{"compound": "amorphous HfO2 with 6.7 OH per nm²", "system": "reaction O-H* + MoCl5 → O-MoCl4* + HCl at a full inhibitor layer of acetylacetone (enol) (bound by Hacac + OH* → C5H7O2* + H2O; 3.3 per nm²), 1.19 nm² cell, gas at 10 Pa", "method": "transition-state theory on r2SCAN+rVV10", "remark": "not checked against measurements; an electron may have moved between the precursor and the surface; from a constrained structure, not a true saddle; one patch of a glass that a learned potential made; the adsorbed precursor is ionized, so this holds only at about one per cell; with estimated vibrations", "kB T² d ln k/dT for the reaction from the adsorbed state at 400 °C [eV]": 0.90, "log10 of the forward prefactor in s⁻¹ at 400 °C, with the adsorbed state as the initial state": 10.5, "common logarithm of the forward reaction rate coefficient (per second, from the adsorbed state) at 400 °C": 3.8}
{"compound": "SiOCH model surface of methylated a-SiO2 (2.8 Si-CH3/nm², 1.4 OH/nm²)", "system": "reaction O-H* + Mn(iPr-amd)2 → O-Mn(iPr-amd)* + HiPr-amd (Mn(iPr-amd)2 = bis(N,N'-diisopropylacetamidinato)manganese) at a full inhibitor layer of (dimethylamino)trimethylsilane (bound by SiMe3(NMe2) + H* → SiC3H9* + C2H7N; 0.7 per nm²), A = 1.45 nm², P = 10 Pa", "method": "transition-state theory on rev-vdW-DF2//r2SCAN+rVV10", "remark": "not checked against measurements; from a constrained structure, not a true saddle; one patch of a glass that a learned potential made; the slab may have a lower form; with estimated vibrations", "kB T² d ln k/dT for the reaction from the adsorbed state at 250 °C [eV]": 0.38, "common logarithm of the forward reaction rate coefficient (per second, from the adsorbed state) at 250 °C": 5.6, "log10(k_rev/s⁻¹) at 250 °C": 3.3, "log10 of the forward turnover frequency in s⁻¹ at 250 °C, neglecting the reverse reaction": -2.6}
{"compound": "bare Cu(100)", "system": "reaction Hf(NMe2)4 → C8H23HfN4* + H* (by C-H scission; Hf(NMe2)4 = tetrakis(dimethylamido)hafnium) at a full inhibitor layer of aniline (bound by aniline → C6H6N* + ½ H2; 3.9 per nm²), less one molecule per cell,, 1.01 nm² cell, gas at 10 Pa", "method": "transition-state theory on optB88-vdW//r2SCAN+rVV10", "remark": "not checked against measurements; from a constrained structure, not a true saddle; the inhibitors move aside, over an unknown barrier; with estimated vibrations", "kB T² d ln k/dT for the reaction from the adsorbed state at 250 °C [eV]": 1.29, "common logarithm of the forward reaction rate coefficient (per second, from the adsorbed state) at 250 °C": -2.5, "log10 of the reaction probability at 250 °C": -9.9}
{"compound": "clean W(110)", "system": "reaction WF6 → WF5* + F* at a full inhibitor layer of acetylacetone (enol) (bound by Hacac → C5H7O2* + ½ H2; 2.7 per nm²), less one molecule per cell,, A = 1.48 nm², P = 10 Pa", "method": "transition-state theory on r2SCAN+rVV10", "remark": "not checked against measurements; an unconfirmed saddle; with estimated vibrations", "kB T² d ln k/dT for the reaction from the adsorbed state at 400 °C [eV]": 0.07, "log10 of the forward prefactor in s⁻¹ at 400 °C, with the adsorbed state as the initial state": 13.3, "common logarithm of the forward reaction rate coefficient (per second, from the adsorbed state) at 400 °C": 12.7, "log10(k_rev/s⁻¹) at 400 °C": -0.8, "log10 of the reaction probability at 400 °C": 0.0}
{"compound": "bare TiN(100)", "system": "reaction MoCl5 → MoCl4* + Cl* at a full inhibitor layer of butanoic acid (bound by nPrCOOH → C4H7O2* + ½ H2; 5.6 per nm²), 1.78 nm² cell, gas at 10 Pa", "method": "transition-state theory on rev-vdW-DF2//r2SCAN+rVV10", "remark": "not checked against measurements; an unconfirmed saddle; each molecule is taken to wait as the bound ion; the adsorbed precursor is ionized, so this holds only at about one per cell; with estimated vibrations", "kB T² d ln k/dT for the reaction from the adsorbed state at 400 °C [eV]": 2.36, "common logarithm of the forward reaction rate coefficient (per second, from the adsorbed state) at 400 °C": -6.9, "log10 of the forward turnover frequency in s⁻¹ at 400 °C, neglecting the reverse reaction": -10.8}
{"compound": "O-precovered Ru(0001) (θ = 0.25 ML, hcp hollows, 2×2 structure)", "system": "reaction HfCl4 → HfCl3* + Cl* at a full inhibitor layer of (dimethylamino)trimethylsilane (bound by SiMe3(NMe2) → SiC3H9* + C2H6N*; 1.1 per nm²), less one molecule per cell,, A = 1.76 nm², P = 10 Pa", "method": "transition-state theory on r2SCAN+rVV10", "remark": "not checked against measurements; with estimated vibrations", "kB T² d ln k/dT for the reaction from the adsorbed state at 250 °C [eV]": 0.63, "log10 of the forward prefactor in s⁻¹ at 250 °C, with the adsorbed state as the initial state": 13.1, "common logarithm of the forward reaction rate coefficient (per second, from the adsorbed state) at 250 °C": 7.0, "log10(k_rev/s⁻¹) at 250 °C": 10.0, "log10 of the forward turnover frequency in s⁻¹ at 250 °C, neglecting the reverse reaction": 4.1}